When the Pt5Ga3/Ge(001) contact is calculated with r²SCAN, the interface energy per unit area is 0.40 J m-2. We ran r²SCAN on the YGa2/3C-SiC(110) contact and found that its interface energy per unit area is 1.99 J m-2. When ZrVSi on 6H-SiC(000-1) is calculated with r²SCAN, the interface energy per unit area is 1.78 J m-2. We ran r²SCAN on the TaSi2/InAlP2(001) contact and found that its interface energy per unit area is 1.34 J m-2.